Computed values

DFT-r2SCAN run on hexagonal gallium mononitride, complex of a Ga vacancy defect and Ga-site In, q = -3 (remark: such values missed their lab check, which had only other elements) finished: initial-state contribution to the Ga 2p XPS binding-energy shift from the pristine crystal, averaged over 4 atoms 2.8 Å from the defect centre = -1.44 eV, initial-state contribution to the Ga 2p XPS binding-energy shift from the pristine crystal, averaged over 2 atoms 3.5 Å from the defect centre = -1.38 eV, Ga 2p binding energy shift relative to defect-free bulk in the initial-state approximation (single atom 3.9 Å from the defect centre) = -1.38 eV, Ga 2p binding energy shift relative to defect-free bulk in the initial-state approximation (single atom 4.1 Å from the defect centre) = -1.34 eV, initial-state contribution to the Ga 2p XPS binding-energy shift from the pristine crystal, averaged over 2 atoms 4.5 Å from the defect centre = -1.35 eV
DFT-r2SCAN run on zincblende gallium monoarsenide in F-43m, complex of As-site O and Ga-site Mg, q = -2 (remark: such values missed their lab check, which had only other elements; one k-point can split like atoms by about 0.3 eV) finished: initial-state contribution to the Ga 2p XPS binding-energy shift from the pristine crystal, averaged over 2 atoms 2.5 Å from the defect centre = -0.27 eV, Ga 2p binding energy shift relative to defect-free bulk in the initial-state approximation (single atom 2.8 Å from the defect centre) = -1.20 eV, Ga 2p binding energy shift relative to defect-free bulk in the initial-state approximation (single atom 4.3 Å from the defect centre) = -0.52 eV, Ga 2p binding energy shift relative to defect-free bulk in the initial-state approximation (single atom 4.5 Å from the defect centre) = -0.39 eV, initial-state contribution to the Ga 2p XPS binding-energy shift from the pristine crystal, averaged over 2 atoms 4.7 Å from the defect centre = -0.62 eV